DFT results

Within r2SCAN meta-GGA, Mn<sub>4</sub>Ir<sub>3</sub>Ge(112) surface in #47 is found to have an electron work function of 4.68 eV. Within r2SCAN meta-GGA, Nb<sub>6</sub>BiSb(100) surface in #210 is found to have an electron work function of 3.77 eV. Co<sub>4</sub>Si<sub>7</sub>(01-15) surface in #166 (no spin) was studied in r2SCAN meta-GGA, where its electron work function equals 4.99 eV. Within DFT (PBEsol), ZrTiVMn<sub>3</sub>(10-10) surface in #186 (no spin) is found to have an electron work function of 3.78 eV. Li<sub>6</sub>Nb<sub>4</sub>Mn<sub>5</sub>H<sub>30</sub>(50-1) surface in #12 was studied in r2SCAN meta-GGA, where its electron work function equals 3.80 eV. Within r2SCAN meta-GGA, YTh<sub>4</sub>CoPd<sub>14</sub>(001) surface in #12 is found to have an electron work function of 4.07 eV. Within DFT (PBEsol), the (101) surface of YFeCuGe2 in P21/m is found to have an electron work function of 3.45 eV. Within r2SCAN meta-GGA, FeNbTe<sub>2</sub>(010) surface in #53 is found to have an electron work function of 4.48 eV.